Simulation summary

With r2SCAN+rVV10, we obtain for (1,3-cyclohexadiene)(methylcyclopentadienyl)iridium adsorbed on non-crystalline Si3N4 with 4.3 surface NH2 and 4.3 surface NH per square nanometer (in-plane cell area 1.16 nm²) (remark: one patch of a glass that a learned potential made; the slab has a lower form) a shift in the slab cell's dipole moment caused by adsorption (positive end towards vacuum counted as positive) of 0.07 e Å, a shift in the adsorption energy due to zero-point vibrations of 0.02 eV and a harmonic adsorption entropy at 250 °C and 1 bar of -197 J/(mol K).